DFT results

1. CuMgVO₄(OH) in P2₁2₁2₁: DFT-r2SCAN mass density 3.90 g/cc, E_hull (compound itself excluded from the hull) 40 meV atom⁻¹, cohesive energy Ec 4.99 eV per atom
2. CsVSe₂ in P-1: DFT-r2SCAN modulus of elasticity in shear 7 GPa, Young modulus 17 GPa